Simulation summary

rutile SnO2 [P42/mnm], complex formed by a N substitutional on O and a Zn substitutional on Sn, charge +2, spin 1/2, about C1 symmetry, nucleus: Sn with 6 O at 2.03 to 2.21 Å, 3.06 Å from the atom with the most spin / HSE06 (remark: the isotropic part lacks core polarization) / principal ¹¹⁹Sn hyperfine coupling constant of smallest magnitude -223 MHz / principal ¹¹⁹Sn hyperfine coupling constant of intermediate magnitude -224 MHz / largest-magnitude ¹¹⁹Sn A-tensor principal component -262 MHz